Calculated properties

When La2MgAg3Al4 in P-4m2, no. 115 is calculated with DFT (r2SCAN), the real part of the dielectric function at 633 nm is -2.4 and the ε″(633 nm) is 18.
When BaP3 in C2/m is calculated with r²SCAN+rVV10, the 11 component of the elastic stiffness tensor in Voigt notation is 81.9 GPa, the 12 component of the elastic stiffness tensor in Voigt notation is 33.8 GPa, the 13 component of the elastic stiffness tensor in Voigt notation is 27.7 GPa, the 22 component of the elastic stiffness tensor in Voigt notation is 82.0 GPa, the 23 component of the elastic stiffness tensor in Voigt notation is 35.0 GPa and the 33 component of the elastic stiffness tensor in Voigt notation is 83.5 GPa.
We ran r²SCAN+rVV10 on RaN in C2/m and found that its calculated energy band gap is 0.52 eV.
When TaHPo2 in R3m, no. 160 is calculated with r²SCAN+rVV10, the valence-band separation Ev1 − Ev2 is 0.00 eV.
We ran DFT (r2SCAN) on Si19Te8 in R3c, no. 161 and found that its bulk modulus −V(∂P/∂V) is 73.6 GPa.
We ran hybrid DFT (HSE06) on As4Te3 in R-3m, no. 166 and found that its calculated energy band gap is 0.00 eV.
We ran DFT (r2SCAN) on Sr2CuGe in P2_1/m, no. 11 and found that its formation enthalpy is -0.39 eV atom⁻¹.
We ran DFT (r2SCAN) on NbPd9Al2 in P4/mmm, no. 123 and found that its real part of the dielectric function at 633 nm is 0.73 and its ε″(633 nm) is 43.
We ran r²SCAN+rVV10 on Cs3HIBr in P2_1/m, no. 11 and found that its average atomic basin volume of cesium from Bader analysis is 40.5 Å^3, its average atomic basin volume of hydrogen from Bader analysis is 18.0 Å^3, its average atomic basin volume of iodine from Bader analysis is 63.6 Å^3 and its average atomic basin volume of bromine from Bader analysis is 46.6 Å^3.
We ran DFT (r2SCAN) on Sc6Zn5Sn in Cmmm, no. 65 and found that its formation enthalpy is -0.45 eV atom⁻¹.
When MgPdSn in P-62m, no. 189 is calculated with DFT (r2SCAN), the resistivity–mean free path product along the worst axis is 19.9 ×10⁻¹⁶ Ω m².
When Ca2NbN3 in C2/c, no. 15 is calculated with hybrid DFT (HSE06), the calculated direct gap Eg^dir is 2.57 eV and the calculated Eg^SOC is 2.05 eV.